[optB88-vdW] PtC2O4 (P21/c) (remark: doubtful: it includes the strain energy of another functional's geometry): formation energy from the elements = -0.90 eV per atom
[WC] Sn4LaSr (P2/m): formation energy from the elements = -0.56 eV per atom